DFT results

We ran PBEsol ΔSCF on r2SCAN+rVV10 geometries on an N atom (bonded to 2 C and Si) of intact adsorbed SiH3(NiPr2) on clean monoclinic ZrO2(-111) surface (coverage 0.75 per nm²) (remark: its lab check passed, but had no case like this) and found that its core-level N 1s binding energy (from the vacuum level of the adsorbate-free surface, calibrated to one measured line) is 403.09 eV. We ran HSE06 ΔSCF on r2SCAN+rVV10 geometries on a surface N atom (bonded to 3 Al, and to Si of the adsorbate; 0.1 Å above the adsorbate-free surface's top heavy atom) beside intact adsorbed SiHCl3 on bare AlN(10-10) surface (coverage 1.08 per nm²) (remark: its lab check passed, but had no case like this; partly dissociated, with a bond stretched by over 18%; at best metastable, as a reacted form is lower) and found that its core-level N 1s binding energy (from the vacuum level of the adsorbate-free surface, calibrated to one measured line) is 402.29 eV and its core-level N 1s binding-energy shift (relative to the substrate's own line) is 1.17 eV. We ran PBEsol ΔSCF on r2SCAN+rVV10 geometries on an N atom (bonded to 2 C and Ta; one of 4 alike) of intact adsorbed Ta(NMe2)5 on bare GaAs(110) (coverage 0.74 per nm²) (remark: its lab check passed, but had no case like this) and found that its core-level N 1s binding energy (from the vacuum level of the adsorbate-free surface, calibrated to one measured line) is 403.00 eV. When a surface N atom (bonded to 3 Si; 2.0 Å below the adsorbate-free surface's top heavy atom) beside reacted GaMe3 (split into CH3Ga (on N) and 2 × CH3 (on Si)) on pristine β-Si3N4(10-10) (coverage 0.76 per nm²) is calculated with r2SCAN ΔSCF on r2SCAN+rVV10 geometries (remark: its lab check passed, but had no case like this; other products may be lower), the core-level N 1s binding energy (from the vacuum level of the adsorbate-free surface, calibrated to one measured line) is 403.38 eV, the core-level N 1s binding-energy shift (relative to the substrate's own line) is -0.13 eV, the initial-state part of the N 1s shift (relative to the substrate's own line) is -0.10 eV and the final-state (screening) part of the N 1s shift (relative to the substrate's own line) is -0.03 eV. We ran r2SCAN ΔSCF on r2SCAN+rVV10 geometries on an N atom (bonded to 2 C and Si) of intact adsorbed SiH(NMe2)3 on clean c-TaN(100) with a distorted structure (coverage 0.65 per nm²) (remark: its lab check passed, but had no case like this; the thin slab distorts; the surface is metastable, as it has a lower form; the slab is probably too thin, so it may be 0.4 eV off; the hole is probably overscreened in this small cell) and found that its core-level N 1s binding energy (from the Fermi level, calibrated to one measured line) is 399.44 eV, its core-level N 1s binding-energy shift (relative to the substrate's own line) is 1.02 eV and its final-state (screening) part of the N 1s shift (relative to the substrate's own line) is 2.07 eV. We ran r2SCAN ΔSCF on r2SCAN+rVV10 geometries on an N atom (bonded to 2 C and Si, and to Cu of the surface) of intact adsorbed SiMe3(NMe2) on clean Cu(100) (coverage 0.99 per nm²) (remark: its lab check passed, but had no case like this; the hole is probably overscreened in this small cell) and found that its core-level N 1s binding energy (from the Fermi level, calibrated to one measured line) is 399.27 eV. We ran r2SCAN ΔSCF on r2SCAN+rVV10 geometries on an N atom (bonded to 2 C and W, and to Mo of the surface) of intact adsorbed W(NtBu)2(NMe2)2 on clean Mo(110) (coverage 0.65 per nm²) (remark: its lab check passed, but had no case like this; partly dissociated, with a bond stretched by over 18%; at best metastable, as a reacted form is lower) and found that its core-level N 1s binding energy (from the Fermi level, calibrated to one measured line) is 398.15 eV. When an added N atom (bonded to 1 H at 1.03 Å and 3 O at 1.34 to 1.39 Å; 0.9 Å into the amorphous In3GaZn2O8 from the interface) at an O vacancy with added NH (charge +6; 0.6 Å into the amorphous In3GaZn2O8 from the interface) in a stack of amorphous Al2O3 on amorphous In3GaZn2O8 is calculated with PBEsol ΔSCF on HSE06 geometries (remark: atoms' shifts narrowly missed their lab check; one small model of the interface; includes a wider rearrangement of the stack; an unsure alignment; atoms move off their sites; the passivant doesn't stay bonded at the defect), the core-level N 1s binding energy (from the valence band maximum of amorphous In3GaZn2O8, calibrated to one measured line) is 406.03 eV.